Simulation summary

rVV10+U gives Hf3ZrO8 (I-42m) a V/N of 11.6 A^3/atom.
r2SCAN meta-GGA predicts that BiIn2GaO6 (bismuth indium gallium oxide) (R3, rhombohedral) has a V/N of 12.6 A^3/atom.